Computed values

Ni₂ZrO₅ (space group P1)
functional: r²SCAN+U
formation energy per atom: -1.89 eV/atom

Sc₁₂Ti₃Fe₅Ni₃Be (space group R3m)
functional: r2SCAN
total magnetic moment per atom: 0.00 μB/atom